Calculated properties

## R-phase bismuth ferrite
TASK results
max. atomic spin moment ms: 4.127 μ_B
experimental value: ordered moment = 3.8 μB (for Fe, approximate)

## monoclinic In₂Al₅As₅Sb₂ in Cm, neutral V_Sb (site 2 of 2), periodic cell with 42 atoms
r2SCAN results
max. atomic spin moment ms: 0.090 μ_B

## tetragonal FeWO₄Cl in P4/nmm
HISS results
remark: not the ground state
max. atomic spin moment ms: 4.186 μ_B

## monoclinic K₂RuF₂Cl₄ in C2/m
PBEsol results
max. atomic spin moment ms: 1.198 μ_B

## trigonal RbIrPoO₆ in P312
r2SCAN results
max. atomic spin moment ms: 0.994 μ_B

## NpOSe in P4/nmm
r2SCAN results
max. atomic spin moment ms: 2.786 μ_B

## orthorhombic MgCu₂SiS₄ in Pmn2₁, Hf_Cu, 1 out of 8
LDA results
remark: doubtful: differences from other cells or methods may come from unequal k-meshes, smearings or other settings
max. atomic spin moment ms: 0.444 μ_B

## monoclinic VSn₂S₄Se₂ in C2/m, sheet, 2 layers thick
BEEF-vdW results
max. atomic spin moment ms: 1.107 μ_B